Fe5Co3B8 (iron cobalt boride) (Cm), palladium replacing cobalt (site 1 of 2), 1 in every 6 substituted by SevenNet-0 (machine-learned potential) => substitution energy 1.7 eV
Sr2Pd5P2 (strontium palladium phosphide) (P4/mmm), neutral interstitial boron, cell size N_atoms = 36 by SG4 => DOS within ~0.4 eV of E_F 0.336 states/eV per atom
MgZrCo intermetallic (Cmcm) by r2SCAN meta-GGA => DOS within ~0.2 eV of E_F 0.621 states/eV per atom
V, (111) film, thickness ≈ 8 Å, Ta substituted for the outermost V by r2SCAN meta-GGA => workfunction 3.2 eV